Computed values

Within DFT-r2SCAN, the Y_Hf–Sc_Hf pair in monoclinic HZO [No. 7] (an ordered alloy) (remark: the host may rearrange around Sc_Hf–Y_Hf(+2); the host may rearrange around Sc_Hf(+1); the host may rearrange around Y_Hf(+1)) is found to have a binding energy (positive if they attract) (Sc_Hf(+1) + Y_Hf(+1) → Sc_Hf–Y_Hf(+2)) of 0.11 eV.
Within DFT-r2SCAN, a (102)-oriented surface of tetragonal copper titanium sulfide Cu4TiS4 [No. 121] (outermost layer Cu4TiS4, subsurface Cu4TiS4) is found to have a calculated gap at face of 0.17 eV.
Within r2SCAN+rVV10, trigonal barium selenide Ba2Se [No. 164] is found to have a calculated layer band gap of 0.00 eV.
Within r2SCAN+rVV10 with HSE06 band edges, the Nb_Mo defect in 3R-molybdenum diselenide is found to have a transition level above valence band (0/-1) of 0.08 eV and a transition level below conduction band (0/-1) of 1.33 eV.
The Bi_i defect in rhombohedral bismuth scandium oxide Bi3ScO6 [No. 148] (in the growth that favours it most) was studied in r2SCAN with HSE06 band edges (remark: further charges may be stable), where its formation energy with Fermi level in mid gap equals 2.90 eV.
Within r2SCAN+U, a (010)-oriented surface of orthorhombic yttrium cobalt oxide Y3CoO6 [No. 36] (outermost layer 2 O, subsurface O and 3 Y, from the bulk band edges) is found to have an electron affinity of 4.4 eV.
Within r2SCAN+rVV10 with HSE06 band edges, the Pb_Tl defect in triclinic GeSe3Tl2 [No. 2] (site 2i at 0.25 0.18 0.89) is found to have a transition level above valence band (+1/-1) of 1.18 eV and a transition level below conduction band (+1/-1) of 0.42 eV.
Within r2SCAN with HSE06 band edges, a vanadium-for-Cu substitution in monoclinic copper beryllium gallium selenide CuBeGaSe3 [No. 8] (remark: further charges may be stable) is found to have an emission width at 300 K (hole capture at charge 0) of 0.22 eV.